Computed values

Within r2SCAN, trigonal intermetallic V2ZnSn2 in P3m1 is found to have a largest atomic moment of 1.75 μB, a magnetisation of 0.10 T, a size of the spin polarisation at Fermi level of 8 % and a lead of parallel spins over the best other order of -86 meV per magnetic atom.
Within r2SCAN+rVV10, Y2Ni2S5 in Cmc21 is found to have a largest atomic moment of 1.32 μB and a magnetisation of 0.00 T.
trigonal Sb4As2Te3 in P-3m1 was studied in r2SCAN+D4, where its bulk modulus equals 39 GPa.
monoclinic OsSbSe in P2_1/c (light: sun, lifetime: 1, gap: G0W0, bands: semilocal) was studied in a photovoltaic cell's simulation (drift-diffusion, with G0W0's gap and AMSET on r2SCAN's bands), where its cell efficiency in sunlight equals 12.6 %, its open-circuit voltage in sunlight equals 0.65 V, its short-circuit current per watt in sunlight equals 258 mA/W and its fill factor in sunlight equals 75 %.